DFT results

Ti4N3 (space group I4/mmm), at 7.5 GPa / r2SCAN / lattice constant a: 4.176 Å / cell length c: 8.425 Å / ρ: 5.278 g/cm3 / nearest-neighbor distance averaged over all atoms: 2.049 Å / distance from nitrogen to the closest atom in its first coordination shell: 1.994 Å / longest N–X distance (X = first-shell neighbor): 2.106 Å
C6H10Cl4N4Ni (space group P-1) / HSE06+D3(BJ) / calculated band gap E_g: 3.7 eV
monoclinic GeSi4C4Sn (space group Cm) / vdW-DF3-opt1 / calculated band gap E_g: 0.0 eV
orthorhombic Ti6Cr5Al (space group Immm) / SevenNet-0 (machine-learned potential) / bulk elastic modulus: 157 GPa
orthorhombic Hg2Ga3AlIn2 (space group Immm) / LAK / DOS near E_F (about ±0.2 eV): 0.310 states/eV per atom
monoclinic Be2Cd2Se3Te (space group C2) / PBEsol / E_form: -0.6 eV/atom
orthorhombic Cu2PbTe3 (space group Imm2) / r2SCAN / DOS near E_F (about ±0.2 eV): 0.534 states/eV per atom
C7H5Br2NO2 (space group P-1), -3% uniaxial strain along [001] / optB88-vdW (remark: doubtful) / effective mass of electrons: 6.47 m₀
Mo2SSe3 (space group Cm), at 0.5 GPa / LDA / calculated band gap E_g: 0.0 eV
orthorhombic SmAuGe (space group Cmc21), -3% equibiaxial strain in (0001), other strain components zero / PBEsol / DOS near E_F (about ±0.4 eV): 2.499 states/eV per atom / largest local magnetic moment (spin contribution): 5.491 μB / strain energy E_s: 31.86 meV/atom / mean biaxial stress (tension positive): -8.467 GPa
orthorhombic-I zirconia, sheared by +3% between the [010] and [001] axes / r2SCAN / hole effective mass (harmonic mean over directions): 2.196 m₀ / strain energy E_s: 4.062 meV/atom / shearing stress: 3.812 GPa
CaBi2O6 (space group P-31m), +0.5% biaxial strain in the (10-10) plane / r2SCAN / mean atomic volume: 15 Å³ per atom
Ga3B3P2Sb4 (space group Cm) / WC (remark: doubtful: the gap is so narrow that the bands may be crossed or inverted) / calculated smallest direct gap: 0.400 eV
HfTi4C5 (space group R-3m) / PET-OMat-S (machine-learned potential) / minimum optical phonon frequency ω_min at the Γ point (imaginary modes negative): 109.2 cm⁻¹
ZrMnPd6 (space group P4/mmm) / PBEsol / DOS near E_F (about ±0.2 eV): 0.680 states/eV per atom / spin polarisation near the Fermi level: 15.12 % / largest local magnetic moment (spin contribution): 3.863 μB / magnetocrystalline anisotropy per atom (positive favours an easy axis over an easy plane): -0.009 meV/atom / MCA energy density (+ easy axis, − easy plane): -0.095 MJ/m³ / M_orb for the most magnetic atomic species: 0.013 μB
tetragonal FeIr2Al3 (space group P4/mmm) / AM05 (remark: doubtful: the average over energy may be far from the value at the Fermi level itself, and can even change the other way) / DOS near E_F (about ±0.2 eV): 0.524 states/eV per atom